Computed values

We ran DD-RSH-CAM on F at the O position (F_O) in paratellurite (TeO2) and found that its distance from the F atom to its nearest neighbour, Te (charge +1) is 1.90 Å, its displacement of the F atom from the lattice site (charge +1) is 0.25 Å, its distance from the F atom to its nearest neighbour, Te (charge -1) is 2.03 Å and its displacement of the F atom from the lattice site (charge -1) is 1.14 Å.